Crystal & Space group & System & lab value & Method & Remark & Result \\
\hline
L10 NiPt(110) & - & film thickness 5.7 Å & - & DFT-PBEsol & - & mean nearest-neighbour (NN) spacing 2.559 angstrom; slab thickness d between the centres of the outermost atoms 3.719 angstrom; shortest nearest-neighbor distance 2.542 angstrom \\
1T-HfSe$_{2}$ & P-3m1 & nanosheet, 1 layer thick & bulk HfSe2 (CdI2 type, P-3m1): band gap = 1.13 eV (indirect, optical absorption) & PBE+rVV10L & - & calculated band gap 0.5 eV \\
AgAlO$_{2}$(11-20) & P6$_{3}$/mmc & film thickness 5.8 Å & - & HSE06@PBE & - & calculated direct band gap 2.869 eV \\
Bi$_{3}$Se$_{4}$ & R-3m & nanosheet, number of layers: 2 & - & DFT (LDA) & - & work function 4.9 eV \\
tetragonal scheelite BiVO$_{4}$(001) & - & film thickness 5.8 Å & - & DFT-PBEsol & - & calculated direct band gap 2.738 eV \\
CdGeBr4Cl2 & - & sheet & - & DFT-PBE & - & VBM depth below vacuum 7.1 eV \\
ordered Sn$_{0.5}$Ge$_{0.5}$SSe & Pm & - & - & r2SCAN+D3(BJ) & doubtful & hole effective mass (harmonic mean over directions) 0.566 m0 \\
ordered K$_{1.5}$Na$_{0.5}$Te & P-4m2 & - & - & DFT-PBE & - & Voigt–Reuss–Hill shear modulus 6.12 GPa; Hill-averaged Young's modulus 16.10 GPa; highest zone-center phonon frequency of the computed cell 148.9 cm^-1; ΔH$_{mix}$ relative to K$_{2}$Te (Fm-3m) and Na$_{2}$Te (Fm-3m) 26.10 meV/atom; Poisson's ratio (Hill) 0.315; v$_{L}$ (polycrystal) 2.979 km s⁻¹ \\